Crystal  Symmetry  Method  Electronic DOS at the Fermi energy [per eV per atom]
Au2PdCa  P4/mmm  r2SCAN  0.23
Au4Pd4Ta  I4/mmm  r2SCAN  0.31